First-principles data

a-SiO2 slab with 4.1 surface OH per nm², reaction O-H* + Hf(NMe2)4 → O-Hf(NMe2)3* + HNMe2 (Hf(NMe2)4 = tetrakis(dimethylamido)hafnium) at a full inhibitor layer of bis(dimethylamino)dimethylsilane (bound by SiMe2(NMe2)2 + H* → SiC4H12N* + C2H7N; 2.1 per nm²), less one molecule per cell,, A = 1.45 nm², P = 10 Pa; transition-state theory on rev-vdW-DF2//r²SCAN+rVV10 (remark: not checked against measurements; from a constrained structure, not a true saddle; one patch of a glass that a learned potential made; the reference layer relaxed to a lower form; the slab has a lower form; with estimated vibrations); log10(net TOF / s⁻¹) at 150 °C, without competing reactions: -1.0; log10(net TOF / s⁻¹) at 250 °C, without competing reactions: -1.8; log10(net TOF / s⁻¹) at 350 °C, without competing reactions: -2.4
a-Si3N4 with an areal density of 4.3 per nm² for NH2 and 4.3 per nm² for NH, reaction Mo(CO)6 → Mo(CO)5* + CO at a full inhibitor layer of benzotriazole (bound by benzotriazole + NH2* → C6H4N3* + NH3; 3.4 per nm²), less one molecule per cell,, A = 1.16 nm², P = 10 Pa; transition-state theory on rev-vdW-DF2//r²SCAN+rVV10 (remark: not checked against measurements; its edge-sharing tetrahedra may be unusually reactive; one patch of a glass that a learned potential made; the slab has a lower form; with estimated vibrations); log10(net TOF / s⁻¹) at 150 °C, without competing reactions: -14.8; log10(net TOF / s⁻¹) at 250 °C, without competing reactions: -12.2; log10(net TOF / s⁻¹) at 350 °C, without competing reactions: -10.4